DFT results

[HSE03] spinel CuCr2Se4: largest spin moment on one atom = 2.866 μB; vs measured: ordered moment 2.3179 μB (spinel, for Cr, 298 K, B site)